Computed values

| formula | symmetry | case | functional | remark | result |
|---|---|---|---|---|---|
| reaction CoCp2* + H* → Co(Cp)* + CpH* on Al/Co-terminated CoAl(110) | - | - | harmonic transition-state theory on RPBE//rev-vdW-DF2 | the program warned about an electronic state; the path may rise further; a lower path, on which other bonds change too, may exist; only an estimate, as no saddle converged | log10 of the forward rate constant in s⁻¹ (200 °C, per site at unit coverages) -1.1; log10 of the forward rate constant in s⁻¹ (300 °C, per site at unit coverages) 1.4; log10 of the forward rate constant in s⁻¹ (400 °C, per site at unit coverages) 3.1 |
| the aqueous equilibrium [Co(H2O)6]²⁺ + CH5N ⇌ [Co(CH5N)(H2O)5]²⁺ + H2O | - | ligand, in any protonation state: methylamine | PBE0-D3(BJ)/SMD//B3LYP-D4 with no outer waters | the same calculation in ωB97M-V/SMD missed its lab check; the method's mean absolute error on like measurements is 8.8 log units | log10 of the binding constant at 25 °C 4.1 |
| alpha-Ga2O3 | - | scandium substituting for gallium | DD-RSH-CAM | this charge state isn't settled | distance from the Sc atom to its nearest neighbour, O (charge +2) 1.94 Å; displacement of the Sc atom from the lattice site (charge +2) 0.23 Å; distance from the Sc atom to its nearest neighbour, O (charge 0) 2.01 Å; displacement of the Sc atom from the lattice site (charge 0) 0.03 Å |
| Ta at the Mo(110)/Si-terminated 3C-SiC(111) coincidence interface | - | one solute per 0.84 nm² of interface, lattice-matched at 6:5 surface cells with a 19.5° twist, mismatch strain of 2.3% and 0.2% taken up by SiC | DFT-r2SCAN | not checked against measurements; an idealized interface, with no sites tried inside the SiC | segregation energy from a substitutional site in bulk Mo (negative if bound) (most stable site) -0.10 eV |
| amorphous SiBCN network in which 8% of the atoms are hydrogen (simulation cell Si28B24N54C8H10) | - | reaction B-N + HF → B-F + H-N of one molecule with one B-N bond, reaction at one typical bond 1.51 Å long, with 2 N and 1 C around the attacked boron and 1 B and 2 Si around the outgoing nitrogen, whose remaining bonds lie 124° and 140° from the reacting bond | PBE0-D3(BJ) on r2SCAN+rVV10 geometries | barely checked against measurements; the glass is a bond-switching model; this glass's gap and easiest reactions may be those of defects; probably about 0.2 eV too low, to judge by coupled cluster on molecules; the attacked bond doesn't fully break | transition-state energy (relative to the free gas and the empty glass) 0.81 eV; activation barrier (from the molecule's lowest state beside the bond) 0.46 eV |
| 4H-SiC | - | antimony substituting for silicon, 4H, hexagonal Si site, charge state +1 | r2SCAN + T-matrix | not checked against measurements; the defect's scattering is probably a little low; a weak resonance can come from the cell's size | resonant phonon-scattering frequency 4.9 THz |
| wurtzite ZnO | - | oxygen vacancies, defects of charge +2 at 1×10²⁰ cm⁻³, no scattering by free electrons or holes, mean over crystal directions | HSE06 (partly with r2SCAN force constants) + T-matrix and Boltzmann transport | the same calculation in r2SCAN missed its lab check on dopants that give free carriers; the defect's scattering is probably a little low; a lower structure may have been missed; this charge state may not be the stable one | reduction of the lattice thermal conductivity at 300 K 42 %; added thermal resistivity at 300 K 14 m K/kW |
| monoclinic (P21/c) HfO2 with Ti on 25% of the cation sites | - | stress-free, one quasi-random Hf24Ti8O64 cell | r2SCAN+rVV10 | - | mean static permittivity (at fixed strain) 21.8; lowest principal static permittivity (at fixed strain) 16.4; middle principal static permittivity (at fixed strain) 22.8; highest principal static permittivity (at fixed strain) 26.3 |
| freestanding ZrO2 membrane with (111) faces and 2 cation layers, derived from the polar oIII polymorph (Pca2_1) | - | polar direction [001], 1×2 periodicity, 1 O²⁻ relocated per 92 Å² cell (negative face → positive face, by as-cleaved polarity) | HSE06 on r2SCAN+rVV10 geometries | not checked against measurements; the film left that phase as it relaxed, and what it became depends on the search | excess energy per surface area (mean of both faces, relative to the crystal) 0.975 J/m²; energy relative to the bulk monoclinic (P21/c) phase 759.0 meV per cation; energy change from the bare film (per pair of charges put on the faces, negative if favorable) -1.777 eV; vacuum level at the polarization's positive face minus that at its negative face 0.04 eV |
| bare Ru(0001) | - | reaction CHO2* + H2O → HCOOH + OH* at a full inhibitor layer of HCOOH (bound by HCOOH → CHO2* + ½ H2; 7.6 per nm²), 1.57 nm² cell | RPBE//r2SCAN+rVV10 | r2SCAN+rVV10 missed its lab check on layers' densities and losses; other bonds change too | reaction energy (from the separated reactants to the adsorbed products) 0.76 eV; reaction energy (from the separated reactants to the separated products) 0.01 eV; desorption energy of the gaseous product -0.75 eV |
| tetragonal ordered Ge0.25Si0.75 | P-4m2, no. 115 | calcium substituting for silicon, chemically ordered alloy, 2g lattice site, coordination shell of 2 Si and 2 Ge with mean radius 2.38 Å | DFT-HSE06 | this charge state isn't settled | distance from the Ca atom to its nearest neighbour, Si (charge +1) 2.79 Å; displacement of the Ca atom from the lattice site (charge +1) 0.97 Å; distance from the Ca atom to its nearest neighbour, Si (charge 0) 2.83 Å; displacement of the Ca atom from the lattice site (charge 0) 0.98 Å; distance from the Ca atom to its nearest neighbour, Si (charge -1) 2.84 Å; displacement of the Ca atom from the lattice site (charge -1) 0.92 Å |
| gas-phase reaction AlH2(EtCp) → AlH2(CH3) + cyclo[C(CH2)CHCHCHCH] | - | - | optB88-vdW//PBE0-D3(BJ) | the same calculation in ωB97M-V missed its lab check on main-group barriers; a bond opens before this saddle, over an unknown barrier | activation enthalpy at 298 K (one step) 164.8 kJ/mol |
| amorphous indium gallium zinc oxide with an atomic ratio of In:Ga:Zn = 1:3:2 | - | Ga atom (neighbours O at 1.84, 1.86 and 1.86 Å; nearest metal Ga at 2.85 Å; 1.84 Å from the defect) with the most spin in its sphere at an O vacancy holding one H (charge 0; as H on metal; the missing O was bonded to 3 Ga; nearest metals Ga at 1.8 Å, Ga at 1.8 Å, Ga at 2.0 Å, Ga at 3.5 Å and Zn at 3.5 Å) | HSE06 on r2SCAN geometries | not checked against measurements; a learned potential made the glass; it may ionize in a larger cell; this method's Ga and In couplings were 30 to 70% too small in two measured radicals; the isotropic part lacks core polarization; this form is never the stable one in HSE06 | isotropic ⁶⁹Ga hyperfine coupling 1537 MHz; principal ⁶⁹Ga hyperfine value (smallest in size) 1480 MHz; principal ⁶⁹Ga hyperfine value (middle in size) 1482 MHz; principal ⁶⁹Ga hyperfine value (largest in size) 1650 MHz |
| gaseous AlMe3(SMe2)⁺ | - | doublet, cation of: (dimethyl sulfide)trimethylaluminium | ωB97X-D3(BJ) | - | largest C-Al-S angle 109 degrees |
| CH3C(CH2)NC(CH3)NC(CH2)CH2* + O* -> CH3C(CH)NC(CH3)NC(CH2)CH2* + OH* on Cu (111) | - | - | harmonic transition-state theory on optB88-vdW//rev-vdW-DF2 | the same calculation in rev-vdW-DF2 missed its lab check on barriers | log10 of the forward rate constant in s⁻¹ (200 °C, per site at unit coverages) 5.4; log10 of the forward rate constant in s⁻¹ (300 °C, per site at unit coverages) 6.7; log10 of the forward rate constant in s⁻¹ (400 °C, per site at unit coverages) 7.6; log10 of the backward rate constant in s⁻¹ (300 °C, per site at unit coverages) 5.9 |
| gas-phase reaction SnHI3 → SnHI2 + I | - | - | PBE0-D3(BJ) | - | bond dissociation enthalpy at 298 K 237.8 kJ/mol; reaction entropy at 298 K and 1 bar 147 J/(mol K) |